r²SCAN gives Ba$_2$SmTaO$_6$ (Pn$\bar{3}$) (remark: without LO-TO splitting) an ω$_{max}$(Γ) of 818 1/cm.

r²SCAN gives Na$_2$CuSbS$_4$ (I$\bar{4}$2m) (remark: without LO-TO splitting) an ω$_{max}$(Γ) of 381 1/cm.

r²SCAN+rVV10 predicts that NaLi2Al3F12 (C2/c) (remark: without LO-TO splitting) has an ω$_{max}$(Γ) of 770 1/cm.

r²SCAN gives SrCd(SeCN)$_4$ (P$\bar{1}$) (remark: without LO-TO splitting) an ω$_{max}$(Γ) of 2158 1/cm.

r²SCAN gives garnet-type Ca$_3$In$_2$Si$_3$O$_{12}$ (remark: without LO-TO splitting) an ω$_{max}$(Γ) of 984 1/cm.

r²SCAN+rVV10 gives K$_3$SbSe$_4$ (I$\bar{4}$3m) (remark: without LO-TO splitting) an ω$_{max}$(Γ) of 241 1/cm.

r²SCAN+rVV10 predicts that Bi$_4$CdTe$_7$ (P$\bar{3}$m1) (remark: without LO-TO splitting) has an ω$_{max}$(Γ) of 146 1/cm.

HSE06 predicts that Ra$_2$SrF$_6$ (P$\bar{3}$m1) (remark: without LO-TO splitting) has an ω$_{max}$(Γ) of 310 1/cm.

r²SCAN+rVV10 predicts that K$_4$CdSb$_2$ (R$\bar{3}$m) (remark: without LO-TO splitting) has an ω$_{max}$(Γ) of 223 1/cm.

r²SCAN gives Na$_2$HfF$_6$ (P4$_2$/mnm) (remark: without LO-TO splitting) an ω$_{max}$(Γ) of 595 1/cm.

r²SCAN+rVV10 predicts that Tl$_2$Au$_2$ThTe$_4$ (C2/m) (remark: without LO-TO splitting) has an ω$_{max}$(Γ) of 146 1/cm.

r²SCAN+rVV10 predicts that Na2ZnBr4 (I-42m) (remark: without LO-TO splitting) has an ω$_{max}$(Γ) of 220 1/cm.

r²SCAN gives Na$_2$MgGeO$_4$ (Pc) (remark: without LO-TO splitting) an ω$_{max}$(Γ) of 788 1/cm.

r²SCAN predicts that zinc blende CdSe (F$\bar{4}$3m) (remark: without LO-TO splitting) has an ω$_{max}$(Γ) of 163 1/cm. In the lab, it shows a zone-centre TO phonon of 169 cm⁻¹ (zincblende, 300 K).

HSE06 gives AgAsSe$_2$ (R$\bar{3}$m) (remark: without LO-TO splitting) an ω$_{max}$(Γ) of 210 1/cm.

r²SCAN+rVV10 gives wurtzite-kesterite Cu$_2$ZnSiSe$_4$ (remark: without LO-TO splitting) an ω$_{max}$(Γ) of 413 1/cm.